compound & space group & case & theory & reduction in step energy per period due to relaxation [meV] & total coordination deficit per step period relative to the terraces (r_cut = 2.94 Å) & repeat distance along the step [angstrom] & ledge height [angstrom] \\
\hline
Ni & Fm-3m & step along [011] on the (100) surface, unreconstructed, one layer high, from the vicinal (7 -1 1) surface with terraces 8.6 Å wide & PBEsol & 36 & 1 & 2.45 & 1.73 \\